Calculated properties

1. Ga dangling bond back-bonded to three N atoms near the interface of SiO2 on the polar faces of Al0.25Ga0.75N, 0.6 Å into the Al0.25Ga0.75N from interface 1, the metal face, (0001), of Al0.25Ga0.75N against SiO2, total charge 0, reaction: among the atoms of Ga-H + HF, a step that breaks Ga-H and F-H and forms Al-F and H-H: r2SCAN meta-GGA (remark: one path at one site in one model; an end point may not be fully relaxed; the path dips below its start; not checked against measurements) E(initial) w.r.t. isolated passivated site (q = 0) + gas-phase HF -0.69 eV
2. Si dangling bond (Ge, O, Si back bonds) near the interface in HfO2/SiO2/Si0.5Ge0.5(001) strained to match Si, 0.4 Å into the Si0.5Ge0.5 from interface 4, the lower (001) face of Si0.5Ge0.5 against SiO2, total charge 0, reaction: Si-H + HF → Si-F + H2: HSE06 hybrid DFT (remark: one path at one site in one model; an end point may not be fully relaxed; not checked against measurements) E(initial) w.r.t. isolated passivated site (q = 0) + gas-phase HF -0.40 eV, transition-state energy relative to the isolated neutral passivated site and gas-phase HF 1.29 eV, final-state energy relative to the isolated neutral passivated site and gas-phase HF -1.30 eV, ΔE(∞), reactants and products each at infinite separation -1.18 eV